DFT results

We ran r2SCAN with HSE06 band edges on a film of Al₃Y on a-Al₂O₃ (remark: a learned potential made the glass; doubtful) and found that its hole injection barrier is 4.73 eV. We ran r2SCAN with HSE06 band edges on PbSc on amorphous Al2O3 (remark: a learned potential made the glass; doubtful) and found that its hole injection barrier is 4.78 eV. We ran r2SCAN with HSE06 band edges on a film of PtRe on a-HfO₂ (remark: a learned potential made the glass; doubtful) and found that its hole injection barrier is 3.38 eV. We ran r2SCAN with HSE06 band edges on a film of AlFe on a-ZrO₂ (remark: a learned potential made the glass; doubtful) and found that its hole injection barrier is 4.19 eV. When a film of PtTl on a-Al₂O₃ is calculated with r2SCAN with HSE06 band edges (remark: a learned potential made the glass; doubtful), the hole injection barrier is 4.14 eV. We ran r2SCAN with HSE06 band edges on a film of Ta₃La on a-SiO₂ (remark: a learned potential made the glass; doubtful) and found that its hole injection barrier is 6.02 eV. When a film of Mo₃Nb on a-ZrO₂ is calculated with r2SCAN with HSE06 band edges (remark: a learned potential made the glass; doubtful), the hole injection barrier is 3.95 eV. We ran r2SCAN with HSE06 band edges on a film of Hf₃Ga on a-Al₂O₃ (remark: a learned potential made the glass; doubtful) and found that its hole injection barrier is 4.64 eV.